Computed values

Ti3Nb2Ge3 (space group P21/m), interstitial He / DFT-r2SCAN / binding energy of one added He atom: -2.18 eV / volume that one added He atom takes up: 5.9 Å³ / change of the cell's net moment with one He atom added: 0.00 μB
Ti₂Nb₃Ge₃ (space group #63), He interstitial / DFT-r2SCAN / binding energy of one added He atom: -2.25 eV / volume that one added He atom takes up: 4.7 Å³ / change of the cell's net moment with one He atom added: 0.00 μB